Simulation summary

## gaseous VOCl2, name: dichlorooxovanadium
CCSD(T)//ωB97X-D3(BJ) results
remark: not checked against measurements; a large triples correction
vertical ionization energy: 9.97 eV
IP_ad: 9.67 eV

## alpha-quartz SiO2 in P3221, Mg on Si's site next to interstitial H, charge -1, C1 symmetry, local vibrational mode: the highest of 3, mainly a stretch of O-H
r2SCAN results
harmonic frequency shift on replacing the defect's hydrogen with deuterium: -946.9 cm⁻¹
ν(H)/ν(D) (harmonic, H → D at the defect): 1.374
¹⁶O → ¹⁸O isotope shift of the harmonic frequency for an O atom 0.98 Å from the defect H atom: -11.2 cm⁻¹

## an O vacancy near the interface of amorphous SiO2 on amorphous InGaZnO4, 1.2 Å into the amorphous InGaZnO4 from interface 2, at a site bonded to 3 In
r2SCAN results
remark: one site in one model; one charge is only metastable; the glass itself may hold the carrier; not converged with the cell's size; an unsure charge correction; the same calculation in HSE06 missed its lab check
ε(0/-2) − E_VBM, a-InGaZnO4: 2.10 eV
ε(-1/-2) − E_VBM, a-InGaZnO4: 1.74 eV

## gas-phase dissociative ionization e⁻ + AlMe(vinyl) → Al(vinyl)⁺ + CH3 + 2 e⁻
CCSD(T)//ωB97X-D3(BJ) results
remark: not checked against measurements
thermochemical reaction threshold ΔE(0 K): 9.73 eV